formula, case, method, remark, N_c of O
an extra O atom in amorphous TiN, "mean over cells, at the most stable site", r²SCAN, "a most stable site has a host atom moved to another place, and a lower one may have been missed; a learned potential made the glass", 3